Within r²SCAN+rVV10, monoclinic C₆H₈Cl₂N₄S₂ (P2₁/c, monoclinic) is found to have an average Bader volume per C atom of 9.1 Å^3, an average Bader volume per H atom of 3.5 Å^3, an average Bader volume per N atom of 14.1 Å^3, an average Bader volume per S atom of 22.3 Å^3 and an average Bader volume per Cl atom of 33.6 Å^3. Within r²SCAN+rVV10, triclinic C₂₂H₂₄Eu₂O₁₆ (P1̄, triclinic) is found to have an average Bader volume per Eu atom of 14.4 Å^3, an average Bader volume per H atom of 5.0 Å^3, an average Bader volume per C atom of 8.8 Å^3 and an average Bader volume per O atom of 15.8 Å^3. Within r2SCAN, Gd2Mn3Cu9P7 (P-6) is found to have an average Bader volume per Gd atom of 16.2 Å^3, an average Bader volume per Mn atom of 11.1 Å^3, an average Bader volume per Cu atom of 11.7 Å^3 and an average Bader volume per P atom of 18.2 Å^3. Within r²SCAN+rVV10, monoclinic C₁₈H₁₂F₂O₆ (P2₁/c, monoclinic) is found to have an average Bader volume per C atom of 9.5 Å^3, an average Bader volume per H atom of 5.9 Å^3, an average Bader volume per O atom of 15.0 Å^3 and an average Bader volume per F atom of 16.0 Å^3. Within r²SCAN+rVV10, orthorhombic Bi₂PdRb₂ (Cmcm, orthorhombic) is found to have an average Bader volume per Rb atom of 30.6 Å^3, an average Bader volume per Pd atom of 25.0 Å^3 and an average Bader volume per Bi atom of 47.6 Å^3. Within r2SCAN, trigonal Yb₂O₂CN₂ (P3̄m1, trigonal) is found to have an average Bader volume per Yb atom of 12.5 Å^3, an average Bader volume per C atom of 7.3 Å^3, an average Bader volume per O atom of 13.0 Å^3 and an average Bader volume per N atom of 17.1 Å^3. rutile-type calcium chloride was studied in r²SCAN+rVV10, where its average Bader volume per Ca atom equals 13.2 Å^3 and its average Bader volume per Cl atom equals 35.4 Å^3. Within r²SCAN+U, monoclinic Cd₅V₃O₂₅P₆ (C2/c, monoclinic) is found to have an average Bader volume per Cd atom of 15.0 Å^3, an average Bader volume per V atom of 8.0 Å^3, an average Bader volume per P atom of 2.8 Å^3 and an average Bader volume per O atom of 14.2 Å^3. orthorhombic Ag₂Rb₃O₄ (Cmcm, orthorhombic) was studied in r2SCAN, where its average Bader volume per Rb atom equals 26.8 Å^3, its average Bader volume per Ag atom equals 19.9 Å^3 and its average Bader volume per O atom equals 15.9 Å^3. tetragonal In₂PdRhLa (P4/nmm, tetragonal) was studied in r2SCAN, where its average Bader volume per La atom equals 23.6 Å^3, its average Bader volume per Pd atom equals 24.9 Å^3, its average Bader volume per Rh atom equals 22.1 Å^3 and its average Bader volume per In atom equals 20.8 Å^3. tetragonal ZnPt₅Ni₄ (P4/mmm, tetragonal) was studied in r2SCAN, where its average Bader volume per Ni atom equals 9.9 Å^3, its average Bader volume per Pt atom equals 16.8 Å^3 and its average Bader volume per Zn atom equals 10.1 Å^3. Within r2SCAN, tetragonal AlGa₄Zn₃Y₂ (P4̄m2, tetragonal) is found to have an average Bader volume per Y atom of 16.8 Å^3, an average Bader volume per Zn atom of 17.2 Å^3, an average Bader volume per Ga atom of 21.2 Å^3 and an average Bader volume per Al atom of 11.0 Å^3.